| formula | system | method | remark | result |
|---|---|---|---|---|
| WF6 on θ = 0.25 ML O (hcp hollows, 2×2) on Ru(0001) | coverage 0.99 per nm², intact | r2SCAN+rVV10 | partly dissociated, with a bond stretched by over 18%; a bond of the surface opens | shortest bond length between an F atom of the adsorbate and an Ru atom of the surface 2.03 angstrom; shortest bond length between an W atom of the adsorbate and an O atom of the surface 1.79 angstrom; largest change in W–F bond distance upon adsorption 0.350 angstrom |
| MoF6 adsorbed on bare RuO2(110) | coverage 0.85 per nm², intact | vdW-DF2 | at best metastable, as a reacted form is lower in r2SCAN+rVV10 | shortest bond length between an F atom of the adsorbate and an Ru atom of the surface 2.16 angstrom |
| adsorbed CH3F on clean RuAl(110) | coverage 1.00 per nm², intact | r2SCAN+rVV10 | - | shortest bond length between an F atom of the adsorbate and an Ru atom of the surface 2.45 angstrom; largest change in C–F bond distance upon adsorption 0.024 angstrom; largest change in C–H bond distance upon adsorption -0.002 angstrom |